DFT results

compound & space group & theory & remark & ΔH$_{mix}$ relative to Zr$_3$RuZn$_2$ (P4/mmm) and Zr$_3$RuLi$_2$ (P4/mmm) [meV per atom] \\
\hline
Zr6Ru2LiZn3 & I4mm & LDA (VWN) & doubtful: it includes the strain energy of another functional's geometry & -25.26 \\
Zr$_6$Ru$_2$Li$_3$Zn & I4mm, no. 107 & LDA (VWN) & doubtful: it includes the strain energy of another functional's geometry & -18.22 \\